DFT results

| crystal | symmetry | system | theory | result | measured |
|---|---|---|---|---|---|
| galena (PbS) | Fm-3m | +2.4% uniaxial strain along [001] | PW91 | theoretical smallest direct gap 0.474 eV | unstrained PbS (rocksalt, Fm-3m): smallest direct gap 0.41 eV (300 K, direct) |
| As5 Ga2 In4 P1 | P3m1 | - | GGA-PBEsol | lattice constant a 4.181 Å; lattice constant c 20.54 Å; density 5.362 g/cm³; mean distance to the nearest neighbour 2.526 Å; shortest distance from Ga to its first shell of neighbours 2.360 Å; longest distance from Ga to its first shell of neighbours 2.528 Å | - |